alpha-cesium chloride (Pm-3m, #221) | DFT-PBEsol | highest zone-centre vibration of the computed cell: 115.4 cm⁻¹
Al4PSb2As (Pmm2, #25) | DFT-r2SCAN | highest zone-centre vibration of the computed cell: 389.5 cm⁻¹ | energy of mixing from Al4PAs3 and Al4PSb3 in the Pmm2 structure: 29.62 meV/atom
Pb4I7Br, 2D sheet | PET-OMat-S (machine-learned potential) | highest zone-centre vibration of the computed cell: 117.6 cm⁻¹
ZrS3 (zirconium trisulfide) (P21/m, #11) | PBE+D3(BJ) | highest zone-centre vibration of the computed cell: 514.8 cm⁻¹
NaH2OCl (Cmcm, #63) | SevenNet-0 (machine-learned potential) | highest zone-centre vibration of the computed cell: 3403 cm⁻¹
Na4Ag4SeSTe2 (I4mm, #107) | PBEsol+D3 | highest zone-centre vibration of the computed cell: 211.3 cm⁻¹
Ge2Sb2Se2S3 (Cm, #8) | MACE-MPA-0 (machine-learned potential) | highest zone-centre vibration of the computed cell: 255.2 cm⁻¹
alpha-cristobalite-like carbon dioxide | MACE-MPA-0 (machine-learned potential) | highest zone-centre vibration of the computed cell: 1190 cm⁻¹
rock-salt rubidium hydride (Fm-3m, #225) | DFT-PBE | highest zone-centre vibration of the computed cell: 567.1 cm⁻¹
zinc-blende gallium phosphide (F-43m, #216) | DFT (LDA) | highest zone-centre vibration of the computed cell: 373.0 cm⁻¹ | shear modulus (Hill average): 56.44 GPa | Young's modulus (Hill average): 140.1 GPa | elastic constant C11: 143.2 GPa | elastic constant C12: 63.66 GPa | elastic constant C44: 71.35 GPa; vs experimental value: shear modulus 58 GPa (zincblende, isotropic polycrystal average), Young's modulus 142.9 GPa (zincblende, isotropic polycrystal average), C11 141.2 GPa (cubic ZnS structure), C12 62.5 GPa (cubic, single crystal), C44 70.47 GPa (zincblende, single crystal, 300 K, n-type, 1-8e16 cm-3)
SnSiC2 (P-4m2, #115) | DFT-PBEsol | highest zone-centre vibration of the computed cell: 713.6 cm⁻¹ | energy of mixing from SiC and SnC in the F-43m structure: 94.93 meV/atom
SrPbHfTiO6 (I-4, #82) | DFT-r2SCAN | highest zone-centre vibration of the computed cell: 819.0 cm⁻¹
HfTi3S2O6 (C2/m) | DFT-PBE | highest zone-centre vibration of the computed cell: 700.8 cm⁻¹ | hole mass (harmonic mean over directions): 0.445 m_e
La4S3OTe2 (C222, #21) | DFT-PBEsol | highest zone-centre vibration of the computed cell: 371.7 cm⁻¹
Mg2ZnCdSn4O12 (Pm, #6) | SevenNet-0 (machine-learned potential) | highest zone-centre vibration of the computed cell: 661.1 cm⁻¹
NaLi3AgCl3Br2 (Imm2) | DFT-PBEsol | highest zone-centre vibration of the computed cell: 330.2 cm⁻¹
InGaP2 (Pmn21, #31) | PET-OMAD-S (machine-learned potential) | highest zone-centre vibration of the computed cell: 356.9 cm⁻¹
ZrTiSi2O8 (P-4m2, #115) | DFT-PBEsol | highest zone-centre vibration of the computed cell: 1130 cm⁻¹ | energy of mixing from TiSiO4 and ZrSiO4 in the F-43m structure: 4.440 meV/atom
Co4SiGe3 (R3) | DFT-PBE | highest zone-centre vibration of the computed cell: 380.8 cm⁻¹ | energy of mixing from CoSi and CoGe in the P213 structure: 18.46 meV/atom
Hf2ZrTiO8 (I-4, #82) | DFT-PBEsol | highest zone-centre vibration of the computed cell: 735.3 cm⁻¹ | energy of mixing from Zr3TiO8 and Hf3TiO8 in the I-42m structure: -0.009 meV/atom
Ba2SrCaZr4O12 (I4/mmm, #139) | SevenNet-0 (machine-learned potential) | highest zone-centre vibration of the computed cell: 813.4 cm⁻¹
InGaScAlO6 (Cm, #8) | DFT-PBE | highest zone-centre vibration of the computed cell: 716.1 cm⁻¹
α-LiGaO2 (R-3m) | DFT-PBEsol | highest zone-centre vibration of the computed cell: 565.1 cm⁻¹
NaNbO3 (R3c) | DFT-PBE | highest zone-centre vibration of the computed cell: 881.7 cm⁻¹